Calculated properties

We ran r2SCAN on an O vacancy with added 2 H near the interface of amorphous SiO2 on amorphous InGaZnO4 (model 2) (6.6 Å into the amorphous InGaZnO4 from interface 1) (remark: one site in one model; a nearby site is lower; a lower state of another sort isn't counted; a lower structure may be missing; the passivant doesn't stay bonded at the defect; includes a wider rearrangement of the stack; an unsure charge correction; not checked against measurements) and found that its total binding energy with respect to 2 isolated H atoms (positive = stable), Fermi level at the a-InGaZnO4 valence band edge is 11.82 eV and its energy released on binding 2 free H atoms, for E_F at mid-gap of amorphous InGaZnO4 is 10.31 eV.